Ag3PS4 (space group C2) | r2SCAN+rVV10 | magnetic moment: 0.0 μB/atom
Ca2CoMnO5 (space group Pnma) | r2SCAN+U | magnetic moment: 0.0 μB/atom
Ca2UF7 (space group Immm) | r2SCAN (remark: the magnetic order is undecided) | magnetic moment: 0.3 μB/atom
Na2MgNiF6 (space group Pc) | r2SCAN+U | magnetic moment: 0.0 μB/atom
MnFe3Al2 (space group Cmmm) | PBEsol | magnetic moment: 0.0 μB/atom
brannerite-type MgV2O6 | r2SCAN+rVV10 | magnetic moment: 0.0 μB/atom
ordered In0.5Ga0.5Te (space group C2/m) | r2SCAN | magnetic moment: 0.0 μB/atom
ThBeSi (space group P63/mmc) | PBE | magnetic moment: 0.0 μB/atom
KCuFe2Se4 (space group P2) | r2SCAN+rVV10 | magnetic moment: 0.0 μB/atom
LiMn3VN4 (space group P-43m) | r2SCAN+rVV10 | magnetic moment: 0.0 μB/atom
MnF4 (space group I-42m) | r2SCAN+U | magnetic moment: 0.0 μB/atom
NaBaVO4 (space group Cc) | r2SCAN+rVV10 | magnetic moment: 0.0 μB/atom
ilmenite (FeTiO3) | r2SCAN | magnetic moment: 0.8 μB/atom
BiAlO3 (space group Cm) | vdW-DF3-opt2 | magnetic moment: 0.0 μB/atom
KIrS2 (space group R-3m) | PBE | magnetic moment: 0.0 μB/atom
TiNbCl8 (space group C2) | r2SCAN+rVV10 | magnetic moment: 0.0 μB/atom
ZrNBr (space group R-3m) | vdW-DF3-opt2 | magnetic moment: 0.0 μB/atom
TiV5B2 (space group Pmmn) | PBE | magnetic moment: 0.0 μB/atom
CrTiF6 (space group I4/mmm) | r2SCAN+U | magnetic moment: 0.0 μB/atom
Cs5AuSn4 (space group Cm) | r2SCAN | magnetic moment: 0.0 μB/atom
ZrCo4Pt (space group F-43m) | r2SCAN | magnetic moment: 1.1 μB/atom
HgGa2GeP4 (space group I-42m) | r2SCAN | magnetic moment: 0.0 μB/atom
Rb2CrCl4 (space group I4/mmm) | r2SCAN | magnetic moment: 0.6 μB/atom
Na5GaO4 (space group P4_2mc) | r2SCAN | magnetic moment: 0.0 μB/atom